TiSe (titanium selenide) (Pnma, no. 62), (001) surface, 15.7 Å thick
functional: PW91
N(E) within ~0.2 eV of E_F: 0.934 states/eV per atom

PbCdSnTe3 (lead cadmium tin telluride) (P3m1, no. 156), (11-20) surface, 8.8 Å thick
functional: DFT-r2SCAN
electron affinity (EA): 4.1 eV

zinc-blende InSb (F-43m, no. 216), cadmium-on-indium substitution (Cd_In), 1 in every 16 substituted
functional: WC
remark: doubtful: it includes the strain energy of another functional's geometry
substitutional energy: 0.5 eV

LiAg3Br4 (lithium silver bromide) (C2/m, no. 12)
functional: PET-MAD-S 1.6 (machine-learned potential)
lowest Γ-point phonon frequency excluding acoustic modes (imaginary reported as negative): 34.43 1/cm

ordered Si0.125Ge0.875 (P3m1, no. 156), neutral silicon antisite on the germanium site (Si_Ge) (site 3 of 7), 72-atom host supercell
functional: DFT-PBEsol
mean radial displacement of the defect's first coordination shell (positive outward): -0.039 angstrom
maximum host-atom displacement Δr_max: 0.042 angstrom

MoCo2B4 (molybdenum cobalt boride), slab cut parallel to the (001) plane, approx. thickness 12 Å, Ni instead of the outermost Co
functional: DFT-PBEsol
N(E) within ~0.2 eV of E_F: 0.267 states/eV per atom

ScGa3O6 (P1)
functional: DFT (LDA)
calculated energy band gap: 2.5 eV

TaMoN2 (tantalum molybdenum nitride) (P-3m1, no. 164), (10-10) surface, 5.0 Å thick
functional: PBE+rVV10L
work function Φ: 4.7 eV

In2SeS (Pmn21)
functional: DFT-PBE
transverse elastic wave velocity in the polycrystal: 1.685 km s⁻¹
Θ_D (elastic): 183.7 K

Hf3TiC2N2 (P4mm, no. 99)
functional: DFT-r2SCAN
heat of formation: -1.5 eV atom⁻¹

NaLuS2 (sodium lutetium sulfide) (R-3m, no. 166), (11-20) surface, 3.8 Å thick
functional: DFT-HSE06
E_vac − E_VBM: 6.5 eV

SnHf2SiO8 (P2, no. 3)
functional: DFT (LDA)
m_e*: 1.53 m_e

Ru2P (Fm-3m)
functional: DFT-r2SCAN
a: 5.512 angstrom
mass density: 9.244 g/cm^3
⟨d_NN⟩: 2.387 angstrom
minimum interatomic distance: 2.387 angstrom
measured: Ru2P (Pnma): density 9.855 g/cm³ (x-ray)

LaZn3PbSi (lanthanum zinc lead silicide) (P6_3/mmc, no. 194)
functional: WC
remark: doubtful
N(E) within ~0.4 eV of E_F: 0.473 states/eV per atom

PtNi3Al4 intermetallic (P4/mmm, no. 123)
functional: DFT-PBE
atomic volume: 13 Å³ per atom

Sr3GaN3 (strontium gallium nitride) (P6_3/m, no. 176)
functional: PBE+D3(BJ)
heat of formation: -0.8 eV atom⁻¹

WTaSe3Te (P3m1), Sb substituting for W, 1 in 4
functional: DFT-r2SCAN
remark: doubtful: it includes the strain energy of another functional's geometry
substitutional energy: 3.5 eV

Ga2AlSb3 (gallium aluminum antimonide) (P3m1, no. 156), (11-20) surface, 6.6 Å thick
functional: PET-OMat-S+D3(BJ) (machine-learned potential)
surface energy per unit area: 0.7 J/m^2

NbTiN2 (niobium titanium nitride) (P-3m1, no. 164), (10-10) surface, 5.0 Å thick
functional: DFT-PBEsol
N(E) within ~0.2 eV of E_F: 0.616 states/eV per atom

RbMg4ScAs4 (rubidium magnesium scandium arsenide) (P2/m, no. 10), neutral magnesium vacancy (V_Mg) (7-fold site), 30-atom host supercell
functional: DFT-PBE
remark: doubtful
net magnetic moment of the simulation cell (spin only): 0.455 μB
highest spin moment of any atom: 0.172 μB

ZnTa2O6 (zinc tantalum oxide) (C2, no. 5), (001) surface, 5.8 Å thick
functional: HSE06@PBE
calculated lowest direct band-gap energy E_dir: 5.737 eV
measured: bulk ZnTa2O6 (Pbcn): band gap 4.36 eV

TaWCo3Cu intermetallic (R3m, no. 160), neutral cobalt antisite on the tantalum site (Co_Ta), 24-atom host supercell
functional: DFT (LDA)
mean radial displacement of the defect's first coordination shell (positive outward): -0.049 angstrom
maximum host-atom displacement Δr_max: 0.280 angstrom

Ta4NbC5 (R-3m), Cl substituting for C (site 2 of 3), 1 in 20
functional: DFT-r2SCAN
N(E) within ~0.4 eV of E_F: 0.308 states/eV per atom

rock-salt PbSe, (001) surface, 15.6 Å thick
functional: DFT-PBE
surface energy per unit area: 0.2 J/m^2

Al3PAs2 (Cc, no. 9), (010) surface, 11.9 Å thick
functional: DFT-PBEsol
surface energy per unit area: 0.9 J/m^2

NaLuO2 (sodium lutetium oxide) (I4_1/amd, no. 141), (001) surface, 5.0 Å thick
functional: DFT-PBE
calculated energy band gap: 2.9 eV

ordered In0.75Ga0.25Te (Pm, no. 6), two-dimensional (2D) nanosheet, number of layers: 2
functional: PBE+D3(BJ)
remark: doubtful
electron affinity (EA): 4.2 eV

ordered Zr0.5Ti0.5Si2 (Pm, no. 6)
functional: DFT-PBEsol
N(E) within ~0.4 eV of E_F: 0.284 states/eV per atom

BaThBr6 (barium thorium bromide) (Pmma, no. 51), yttrium-on-thorium substitution (Y_Th), 1 in every 4 substituted
functional: r²SCAN+D3(BJ)
substitutional energy: 2.2 eV

HfNb2TiC4 (hafnium niobium titanium carbide) (C2/m, no. 12), (010) surface, 4.7 Å thick
functional: DFT-r2SCAN
remark: doubtful: it includes the strain energy of another functional's geometry
surface energy per unit area: 3.6 J/m^2

Hf3CN2 (P-3m1, no. 164)
functional: DFT-PBE
bulk modulus B_0: 252 GPa

TiTaRu4Al2 intermetallic (P4/mmm, no. 123)
functional: DFT-PBE
remark: doubtful
N(E) within ~0.4 eV of E_F: 0.462 states/eV per atom